First-principles data

When N2SU2 [No. 164] is calculated with r²SCAN, the density is 10.49 g/cm³, the cohesive energy is 6.58 eV/atom and the states at Fermi level is 0.81 per eV per atom. When Cl6Na3V [No. 193] is calculated with r²SCAN+rVV10, the density is 2.11 g/cm³, the energy above competing phases is 18 meV/atom and the cohesive energy is 3.57 eV/atom. We ran r²SCAN on HKO4S [No. 76] and found that its density is 2.08 g/cm³, its energy above competing phases is 19 meV/atom and its cohesive energy is 4.15 eV/atom. Experiment gives HKO4S (Pbca) a density of 2.35 g/cm³ (293 K). When CuLi2MnP2 [No. 122] is calculated with r²SCAN, the density is 3.61 g/cm³, the cohesive energy is 3.39 eV/atom and the states at Fermi level is 0.243 per eV per atom. When Mn2O9V2 [No. 71] is calculated with r²SCAN+U, the density is 3.89 g/cm³ and the energy above competing phases is 191 meV/atom. We ran r²SCAN+U on F4LiW [No. 65] and found that its density is 6.10 g/cm³ and its energy above competing phases is 73 meV/atom. When Br2Mg2MoO4 [No. 131] is calculated with GGA-PBE, the density is 1.61 g/cm³, the energy above competing phases is 27 meV/atom and the cohesive energy is 4.75 eV/atom. We ran r²SCAN on NiOsTi2 [No. 225] and found that its density is 10.16 g/cm³. When FeNi2O4 [No. 12] is calculated with r²SCAN+U, the density is 5.48 g/cm³, the energy above competing phases is 93 meV/atom and the states at Fermi level is 0.34 per eV per atom. When behierite (BO4Ta) is calculated with r²SCAN+rVV10, the density is 8.05 g/cm³, the energy above competing phases is -89 meV/atom and the cohesive energy is 7.33 eV/atom. In experiments on BO4Ta (I41/amd), the density is 7.86 g/cm³ (behierite). We ran r²SCAN+U on Ni6O8Zn [No. 65] and found that its density is 6.29 g/cm³. We ran r²SCAN on Tm3ScO6 [R3] and found that its density is 8.18 g/cm³. We ran r²SCAN on AcGeMn [No. 194] and found that its density is 7.55 g/cm³, its energy above competing phases is 63 meV/atom, its cohesive energy is 4.09 eV/atom and its states at Fermi level is 0.63 per eV per atom. When MgNi2Se4 [No. 12] is calculated with r²SCAN+rVV10, the density is 5.65 g/cm³, the cohesive energy is 3.76 eV/atom and the states at Fermi level is 0.443 per eV per atom. When F6HgK2Pd [No. 225] is calculated with r²SCAN, the density is 4.88 g/cm³, the energy above competing phases is 52 meV/atom and the cohesive energy is 3.26 eV/atom. When AsFeO4 [No. 109] is calculated with r²SCAN+rVV10, the density is 5.54 g/cm³, the energy above competing phases is 26 meV/atom and the cohesive energy is 4.69 eV/atom. As measured, AsFeO4 (monoclinic, P21/c) has a density of 4.32 g/cm³ (single crystal, specific gravity).